DFT results

Formula; Symmetry; Functional; Alloy formation enthalpy from the Pm-3m parent compounds LaAlO3 and YAlO3 [meV atom⁻¹]
tetragonal LaYAl2O6; P4/mmm; MACE-MPA-0+D3(BJ) (machine-learned potential); 3.234